According to DFT (PBEsol), CrW₃Cu₄Al₄ (space group I4mm, No. 107) has a volume per atom of 13.6 Å3/atom. At the SevenNet-l3i5 (machine-learned potential) level, B₃AlP₃Sb (space group Cm, No. 8) (remark: without LO-TO splitting) shows a highest Γ-point phonon frequency of 800 1/cm. According to optPBE-vdW, W₂O₂Cl₃F₃ (space group Pm, No. 6) has a volume per atom of 20.6 Å3/atom. According to r²SCAN+D3(BJ), GaAl₃P₃Sb (space group Cm, No. 8) (at a pressure of 4 GPa) has a calculated smallest valence-to-conduction band gap at the same k-point of 0.770 eV. At the MACE-MPA-0 (machine-learned potential) level, Ca₂BiSb₂ (space group Immm, No. 71) (remark: without LO-TO splitting) shows a highest Γ-point phonon frequency of 154 1/cm. At the PET-OMat-S (machine-learned potential) level, Mg₆GeO₈ (space group Fm3̄m, No. 225) shows a wavenumber of the lowest-lying optical phonon at the Brillouin zone centre (negative if imaginary) of 196.8 1/cm, an isotropic average of the lattice thermal conductivity tensor at 300 K of 11.80 W/(m·K) and a lattice thermal conductivity (κxx + κyy + κzz)/3 at 300 K with one isotope per element of 12.08 W/(m·K). At the HSE06 hybrid DFT level, Ir₂AuZn₃ (space group P4/mmm, No. 123) shows a calculated band gap Eg of 0.00 eV. According to DFT (PBEsol), Be₂Hg₄TeSe₅ (space group Cm, No. 8) has a maximum zone-centre phonon frequency ω_max of the modelled cell of 491.0 1/cm and a BeHg₂Te₃–BeHg₂Se₃ mixing energy (Cmc21 endmembers as reference) of 10.68 meV/atom. At the DFT (PBEsol) level, Y₂SnS₄ (space group C2/m, No. 12) (remark: doubtful) shows an average electron effective mass of 0.67 m_e. At the PBEsol+D3(BJ) level, BeAg₂SnTe₄ (space group I4̄2m, No. 121) shows an average DOS within approximately ±0.4 eV of the Fermi level of 0.285 states/eV per atom. According to PBE0-1/3, Ca₂AlVO₆ (space group Fm3̄m, No. 225) has a calculated band gap Eg of 4.05 eV. According to HSE06 hybrid DFT, YSn₃Sb₄ (space group Pm3̄m, No. 221) has a calculated band gap Eg of 0.00 eV.